Calculated properties

When NiHf6Se2(10-10) (#189) (12.7 Å thick layer) is calculated with r²SCAN, the work function is 3.83 eV.
We ran HSE06 on cubic BaSnO3 (Pm-3m) and found that its calculated widest gap near the Fermi level is 2.519 eV and its calculated gap between filled and empty levels is 2.519 eV. Experimentally, BaSnO3 (Pm-3m) has a band gap of 2.99 eV (cubic perovskite, single crystal, 298 K, indirect, melt-grown, undoped, optical absorption).
We ran PBEsol+DMFT on a Br atom occupying a B lattice site in manganese diboride (#191) (site fraction 1/16) and found that its largest lasting moment of a d shell in the paramagnet is 2.369 μB and its largest instantaneous moment of a d shell is 2.905 μB.
When a Cr atom occupying a Mo lattice site (site 1 of 2) in ordered NbW0.25Mo0.75 (#123) (site fraction 1/12) is calculated with GGA-PBEsol, the substitution energy is 0.53 eV.
We ran PET-OMat-S+D3(BJ) (machine-learned potential) on a Mg atom occupying a Ca lattice site in HfCaN2 (#166) (site fraction 1/16) and found that its substitution energy is 0.98 eV.
When the (001) surface of NiCuTe (P4/nmm) (5.8 Å film) is calculated with HSE06, the density of states within about 0.2 eV of the Fermi level is 0.426 states/eV per atom.
We ran EAM (force field) on the (010) surface of FePd2Ni6 (C2/m) (7.1 Å film) and found that its surface energy is 1.71 J/m².
When a Pb atom occupying a Mo lattice site in 2H-molybdenum(IV) telluride (site fraction 1/8) is calculated with LDA, the calculated gap between filled and empty levels is 0.000 eV.
We ran r2SCAN+rVV10 on NiHf2AsP(10-10) (#194) (9.8 Å thick layer) and found that its density of states within about 0.2 eV of the Fermi level is 0.413 states/eV per atom.
When Sc4MnCu3 (Pmmm) is calculated with PBEsol+DMFT, the largest lasting moment of a d shell in the paramagnet is 3.059 μB and the largest instantaneous moment of a d shell is 3.301 μB.
We ran HISS on a thin (101)-oriented layer of InAg2Sr2 (thickness: approx. 9 Å, indexing: ordered cell, substitution: Ca for outermost Sr) and found that its density of states within about 0.2 eV of the Fermi level is 0.520 states/eV per atom.
We ran MS1 on a neutral U antisite on the Zn site in ZnNi4U (#216) (24-atom simulation cell, with respect to the elemental phases) (remark: doubtful: it includes the strain energy of another functional's geometry) and found that its formation energy is 0.68 eV.
We ran PET-OMat-S (machine-learned potential) on TaIrNiZn (I-4m2) (remark: without LO-TO splitting) and found that its highest zone-center phonon is 212 cm⁻¹.
We ran r²SCAN on a Ru atom occupying a Mo lattice site in GaMo2C MAX phase (#194) (site fraction 1/16) and found that its density of states within about 0.4 eV of the Fermi level is 0.563 states/eV per atom.
We ran PET-OMat-S (machine-learned potential) on ordered Sr0.5Ca0.5GeN (#11) and found that its volume is 17.5 Å³ per atom.
When niobium(III) nitride(110) (#109) (6.1 Å thick layer) is calculated with r²SCAN, the surface energy is 2.97 J/m².